First-principles data

| crystal | symmetry | case | functional | ionisation energy by G0W0 at the most stable face [eV] | electron affinity by G0W0 [eV] |
|---|---|---|---|---|---|
| Cs3K3Ba4Ta2O12 | C2/m | (001) surface | band alignment in G0W0 (on r2SCAN's bands) | 2.93 | -1.67 |